First-principles data

We ran DD-RSH-CAM on the point defect Cl_i in Zn4SeS3 [P-43m, #215] (chemically ordered alloy) (remark: the guest may have taken a host atom's site) and found that its distance from the Cl atom to its nearest neighbour, Zn (charge +1) is 2.36 Å.